r²SCAN+rVV10 predicts that N2H7PO4 in P212121 has an occupation n_1s per H atom of 0.4 and a band center ε_1s − E_VBM of occupied H states of -6.56 eV.
r²SCAN predicts that Rh2FeSc in Fm-3m has an occupation n_3d per Sc atom of 1.9, an occupied Sc 3d band center relative to the Fermi level of -3.13 eV, an occupation n_3d per Fe atom of 6.3, an occupied Fe 3d band center relative to the Fermi level of -4.34 eV, an occupation n_4d per Rh atom of 8.4 and an occupied Rh 4d band center relative to the Fermi level of -3.16 eV.
r²SCAN predicts that BYNO in I4/m has an occupation n_2p per O atom of 5.1 and a band center ε_2p − E_VBM of occupied O states of -1.59 eV.
r²SCAN+U predicts that TaCeBa2O6 in C2/m has an occupation n_5p per Ba atom of 5.9, a band center ε_5p − E_VBM of occupied Ba states of -13.75 eV, an occupation n_5d per Ce atom of 1.2, a band center ε_5d − E_VBM of occupied Ce states of -5.16 eV, an occupation n_4f per Ce atom of 1.3 and a band center ε_4f − E_VBM of occupied Ce states of -0.50 eV.
r²SCAN+rVV10 gives HgAg2GeSe2S2 in C2 an occupation n_4p per Ge atom of 2.2, an occupation n_4p per Se atom of 4.7, a band center ε_4p − E_VBM of occupied Se states of -2.84 eV, an occupation n_3p per S atom of 4.8 and a band center ε_3p − E_VBM of occupied S states of -3.22 eV.
r²SCAN+U gives NiTlNaF6 in P-31c an occupation n_6s per Tl atom of 0.7, a band center ε_6s − E_VBM of occupied Tl states of -5.49 eV, an occupation n_6p per Tl atom of 0.5, a band center ε_6p − E_VBM of occupied Tl states of -3.44 eV, an occupation n_3d per Ni atom of 8.1 and a band center ε_3d − E_VBM of occupied Ni states of -1.36 eV.
r²SCAN predicts that Ga7Ca2Ge in P-4m2 has an occupation n_4p per Ge atom of 2.7 and an occupied Ge 4p band center relative to the Fermi level of -3.93 eV.
r²SCAN+rVV10 gives C8H10ClN3O2 in P-1 an occupation n_2p per C atom of 2.5, a band center ε_2p − E_VBM of occupied C states of -5.28 eV, an occupation n_1s per H atom of 0.6, a band center ε_1s − E_VBM of occupied H states of -6.26 eV, an occupation n_2p per O atom of 4.7 and a band center ε_2p − E_VBM of occupied O states of -2.70 eV.